CH3C(C)CHC(C)CH3* → CH3C(C)CH* + CH3CC* on CN-precovered Ru(0001) (2.0 CN/nm²), periodic surface cell of 1.02 square nanometres | RPBE//rev-vdW-DF2 | transition-state energy relative to the adsorbed reactant: 1.43 eV | activation energy of the reverse reaction from the separately adsorbed products: 1.02 eV | change in transition-state energy from the clean surface, with both energies relative to the gas: 0.09 eV
the reaction AlH2Br* → AlH2* + Br* on Mo(110) | rev-vdW-DF2 (remark: this method missed its lab check; only an estimate, as no saddle converged) | transition-state energy relative to the adsorbed reactant: 0.15 eV | apparent activation energy relative to the gas-phase reactant: -2.98 eV
the reaction Rh(acac)(CO)2* → Rh(CH3C(O)CHC(CH2)O)(CO)2* + H* on Rh(211), acac: acetylacetonate | r2SCAN+rVV10//rev-vdW-DF2 (remark: the same calculation in rev-vdW-DF2 missed its lab check; the slab's lower magnetic state isn't used) | transition-state energy relative to the adsorbed reactant: 0.47 eV | apparent activation energy relative to the gas-phase reactant: -4.30 eV
Ir(C2H4)* → Ir* + C2H4* on Ir(111) with 9.7 preadsorbed Zn atoms per nm², periodic surface cell of 1.03 square nanometres | optB88-vdW//rev-vdW-DF2 (remark: the same calculation in rev-vdW-DF2 missed its lab check on clean surfaces' barriers; the surface itself rearranges; only an estimate, as no saddle converged) | transition-state energy relative to the adsorbed reactant: 1.56 eV | activation energy of the reverse reaction from the separately adsorbed products: 0.60 eV